Calculated properties

compound & system & theory & remark & result \\
\hline
vacant Si site near the interface of SiO2 on 4H-SiC(11-20) & 4-fold C-coordinated site in 4H-SiC, 2.3 Å away from interface 1 & TASK & one site in one model; the defect moves or rebonds away from this site; its rebonding leaves an atom further out short of a bond; a broken-symmetry spin state; the same calculation in HSE06 missed its lab check & effective electron correlation energy, U_eff, of the defect in charge state +1 0.85 eV; effective electron correlation energy, U_eff, of the defect in charge state 0 0.52 eV \\
Ga vacancy near the GaN(0001)/Al2SiO5 interface & d = 6.1 Å from interface 1 into GaN, (0001) Ga-face of GaN abutting Al2SiO5, NN: 4 N & TASK & one site in one model; the defect moves or rebonds away from this site; a broken-symmetry spin state; the same calculation in HSE06 missed its lab check & effective electron correlation energy, U_eff, of the defect in charge state +1 0.06 eV \\
a Si vacancy near the interface of Si4O5N2 on Si(001) & 5.1 Å into the Si from interface 1, at a site bonded to 4 Si & DFT-HSE06 & one site in one model; a nearby site is lower; a lower state of another sort isn't counted; this method missed its lab check & effective electron correlation energy, U_eff, of the defect in charge state -1 0.10 eV \\
near-interface N_O in an a-SiO2/a-InGaZnO4 stack & site with 1 In, 1 Si and 1 Zn neighbors in amorphous SiO2, 0.3 Å away from interface 1 & DFT-HSE06 & one site in one model; includes a wider rearrangement of the stack; not converged with the cell's size; this method missed its lab check & effective electron correlation energy, U_eff, of the defect in charge state +2 -0.69 eV; effective electron correlation energy, U_eff, of the defect in charge state +1 0.78 eV; effective electron correlation energy, U_eff, of the defect in charge state 0 -0.01 eV \\